DFT results

Within HSE06, ordered CaSe0.75S0.25 (P4/mmm, no. 123) is found to have a computed energy band gap of 3.02 eV.
MnCuAl2 (P4/mmm, no. 123) was studied in r2SCAN, where its interband part of Im ε(ω) at a photon energy of 0.5 eV equals 49, its interband part of Im ε(ω) at a photon energy of 0.75 eV equals 44, its interband part of Im ε(ω) at a photon energy of 1 eV equals 43, its interband part of Im ε(ω) at a photon energy of 1.25 eV equals 34, its interband part of Im ε(ω) at a photon energy of 1.5 eV equals 29 and its interband part of Im ε(ω) at a photon energy of 2 eV equals 26.